PET-OMat-S (machine-learned potential) gives In3BP4 (No. 215) a ΔH_f of -0.09 eV per atom.
vdW-DF-C09 gives AuAg2I3 (No. 63) (remark: doubtful: it relaxed to a cell whose proportions differ from the given one's by over 8%) a ΔH_f of -0.42 eV per atom.